Calculated properties

Crystal  Space group  Method  Result
Sn3AgY  Pbcm  DFT-r2SCAN  atomic volume 25 A^3/atom
RhRuTaMg  F-43m  DFT-r2SCAN  unscreened plasma energy of the conduction electrons 1.73 eV; lowest-energy plasmon 16.95 eV; solar-weighted absorptance of an optically thick sample 45 %; daylight transmittance of a 10 nm film 24 %; average interband contribution to Im(ε) in the 800–2500 nm range 40
Ni14GeAs  P4/mmm  DFT-r2SCAN  electric field gradient V_zz at Ge -0.60 ×10²¹ V/m²; EFG asymmetry parameter η at the Ge site 0.86; size of the Ge NMR quadrupolar coupling C_Q 2.86 MHz; maximum germanium nuclear quadrupole resonance (NQR) frequency 0.446 MHz; electric field gradient V_zz at As 1.29 ×10²¹ V/m²; EFG asymmetry parameter η at the As site 0.77
Cs2AgHCl6  P42/mnm  DFT-HSE06  calculated direct band gap 1.94 eV; calculated band-gap energy (incl. SOC) 1.93 eV
C8H24Cl2S2Sb2Sn  P21/c  r²SCAN+rVV10  n(Cl 3p) per atom summed over filled states 5.6; centroid of the occupied Cl 3p PDOS (E_VBM = 0) -1.61 eV
Mn2PbO6  P-31m  DFT-HSE06  magnitude of the largest Mn magnetic moment within atomic spheres 2.57 μB
Zn2IrMgBa  P4/mmm  DFT-r2SCAN  calculated energy gap 0.0 eV
Cs2NaFe(CN)6  P21/c  DFT-r2SCAN  convex hull distance ΔE_hull 95 meV per atom; cohesive energy E_c 5.29 eV atom⁻¹; density ρ 2.64 g/cm³
Au4Ba3Sb4  C2/m  DFT-HSE06  calculated energy gap 0.0 eV
GaCoAsO  P4/nmm  DFT-r2SCAN  formation energy per atom -0.6 eV atom⁻¹
Ni5SiSe2  I4/mmm  r²SCAN+rVV10  atomic volume 14 A^3/atom
Au3Pd3Hf2  R32  DFT-r2SCAN  5d-projected local density of states at the Fermi level per eV per hafnium atom 0.85; 4d-projected local density of states at the Fermi level per eV per palladium atom 0.18; 5d-projected local density of states at the Fermi level per eV per gold atom 0.070